DFT results

antipolar Pbca-HfO2 with 3.12% of the host cations replaced by gadolinium and 3.12% by tantalum, stress-free, one quasi-random Hf30GdTaO64 cell; r2SCAN (remark: not checked against measurements); total energy relative to the ferroelectric orthorhombic phase (Pca21): -16.0 meV per formula unit
monoclinic (P21/c) Hf0.5Zr0.5O2 with Y on 12.5% of the cation sites, Ti on 6.25% of the cation sites and compensating vacancies on 3.12% of the O sites, stress-free, one quasi-random Hf13Zr13Y4Ti2O62 cell; r2SCAN (remark: not checked against measurements); total energy relative to the ferroelectric orthorhombic phase (Pca21): -32.3 meV per formula unit
non-polar Pbcn phase of HfO2 with 3.12% of the cations replaced by Al and 3.12% by Ta, stress-free, one quasi-random Hf30AlTaO64 cell; LDA (remark: not checked against measurements); total energy relative to the ferroelectric orthorhombic phase (Pca21): 96.4 meV per formula unit
m-ZrO2 (P21/c) with Ce on 6.25% of cation sites, layered dopant ordering in contiguous cation planes normal to the polar-phase c axis, stress-free, Zr30Ce2O64 cell; LDA (remark: not checked against measurements); total energy relative to the ferroelectric orthorhombic phase (Pca21): -23.4 meV per formula unit
antipolar orthorhombic (Pbca) HfO2 with Al on 6.25% of the cation sites and compensating vacancies on 1.56% of the O sites, with the dopants filling adjacent cation planes in turn, normal to the polar phase's b axis, stress-free, Hf30Al2O63 cell; r2SCAN (remark: not checked against measurements); total energy relative to the ferroelectric orthorhombic phase (Pca21): 2.2 meV per formula unit
antipolar Pbca-HfO2 with 3.12% of the host cations replaced by indium and 3.12% by niobium, stress-free, one quasi-random Hf30InNbO64 cell; r2SCAN+rVV10 (remark: not checked against measurements); total energy relative to the ferroelectric orthorhombic phase (Pca21): -19.7 meV per formula unit
Gd,Ge-codoped m-Hf0.5Zr0.5O2 (P21/c), 12.5% Gd and 6.25% Ge per cation site, compensating V_O on 3.12% of O sites, stress-free, one quasi-random Hf13Zr13Gd4Ge2O62 cell; r2SCAN (remark: not checked against measurements); total energy relative to the ferroelectric orthorhombic phase (Pca21): -19.7 meV per formula unit
Be-substituted m-phase HfO2 (P21/c) with a Be cation fraction of 9.38% and a compensating O-vacancy fraction of 4.69%, stress-free, one quasi-random Hf29Be3O61 cell; HSE06 on r2SCAN+rVV10 geometries (remark: not checked against measurements; the polar phase is strongly distorted; a more distorted form of the stress-free polar phase is lower); total energy relative to the ferroelectric orthorhombic phase (Pca21): -84.4 meV per formula unit
Be-substituted m-phase Hf0.5Zr0.5O2 (P21/c) with a Be cation fraction of 3.12% and a compensating O-vacancy fraction of 1.56%, stress-free, one quasi-random Zr16Hf15BeO63 cell; HSE06 on r2SCAN+rVV10 geometries (remark: not checked against measurements); total energy relative to the ferroelectric orthorhombic phase (Pca21): -64.5 meV per formula unit
(Sc, Ta) co-doped monoclinic HfO2 (P21/c) with 6.25% Sc and 6.25% Ta on the cation sites, stress-free, one quasi-random Hf28Sc2Ta2O64 cell; PBEsol (remark: not checked against measurements); total energy relative to the ferroelectric orthorhombic phase (Pca21): -61.4 meV per formula unit
HfO2, non-polar orthorhombic phase (Pbcn), Mo on 12.5% and compensating vacancies on 6.25% of cation sites, stress-free, one quasi-random Hf26Mo4O64 cell; PBEsol (remark: not checked against measurements); total energy relative to the ferroelectric orthorhombic phase (Pca21): 8.9 meV per formula unit
tetragonal (P42/nmc) phase of ZrO2 doped with Dy on 12.5% of cation sites, with 3.12% of the O sites vacant for charge compensation, stress-free, one quasi-random Zr28Dy4O62 cell; r2SCAN (remark: the same calculation in r2SCAN+rVV10 missed its lab check; a more distorted form of the stress-free polar phase is lower); total energy relative to the ferroelectric orthorhombic phase (Pca21): -43.6 meV per formula unit
Gd,Si-codoped m-ZrO2 (P21/c), 12.5% Gd and 6.25% Si per cation site, compensating V_O on 3.12% of O sites, stress-free, one quasi-random Zr26Gd4Si2O62 cell; HSE06 on r2SCAN+rVV10 geometries (remark: not checked against measurements; the polar phase is strongly distorted); total energy relative to the ferroelectric orthorhombic phase (Pca21): -20.4 meV per formula unit
Hf0.5Zr0.5O2 in the monoclinic P21/c phase, Ga substituting on 3.12% of cation sites and F on 1.56% of anion sites, stress-free, one quasi-random Zr16Hf15GaO63F cell; HSE06 on r2SCAN+rVV10 geometries (remark: not checked against measurements); total energy relative to the ferroelectric orthorhombic phase (Pca21): -65.6 meV per formula unit
antipolar Pbca-ZrO2 with 6.25% of the host cations replaced by aluminum and 1.56% of the oxygen sites left vacant to compensate, stress-free, one quasi-random Zr30Al2O63 cell; LDA (remark: not checked against measurements); total energy relative to the ferroelectric orthorhombic phase (Pca21): 6.0 meV per formula unit
tetragonal (P42/nmc) phase of Hf0.5Zr0.5O2 doped with Mn on 6.25% of cation sites, with 3.12% of the O sites vacant for charge compensation, stress-free, one quasi-random Hf15Zr15Mn2O62 cell; HSE06 on r2SCAN+rVV10 geometries (remark: the same calculation in r2SCAN+rVV10 missed its lab check); total energy relative to the ferroelectric orthorhombic phase (Pca21): 12.4 meV per formula unit